a free-standing (100) film of 6 cation layers cut from polar orthorhombic (Pca21) Hf0.5Zr0.5O2, polar axis c, Hf and Zr in alternate planes, 1×2 cell, bare, doped with 2 La for Hf and 1 O vacancy per 51 Å² cell, dopants in the outermost cation layer at the face with the lower vacuum level before doping / LDA on r²SCAN+rVV10 geometries (remark: the same calculation in r2SCAN+rVV10 missed its lab check; the doped film is only metastable; the doped film is only metastable with the dopants in the middle) / La segregation energy with respect to the middle of the slab (negative values favour segregation) -1.390 eV per La
Fe adatom on a free-standing GaSe monolayer containing a single top-layer Se vacancy / rev-vdW-DF2 on r²SCAN+rVV10 geometries (remark: not checked against measurements; leaving the opening costs more) / through-sheet diffusion barrier from the deepest site 2.45 eV